Q: What does r2SCAN+rVV10 give for amorphous Sn42In39Mg19 oxide (remark: a learned potential made the glass)?
A: The density is 6.224 g/cm^3, the tensile modulus is 118 GPa, the average coordination number of the cations is 5.68, the bond length averaged over all bonds is 2.101 angstrom and the formation energy per atom is -1.94 eV/atom.

Task: estimate the r2SCAN+rVV10 result for amorphous As48Sb14Se38 (remark: a learned potential made the glass).
Answer: density 4.829 g/cm^3, tensile modulus 18.9 GPa, ⟨CN⟩ 2.65, bond length averaged over all bonds 2.522 angstrom and formation energy per atom -0.0162 eV/atom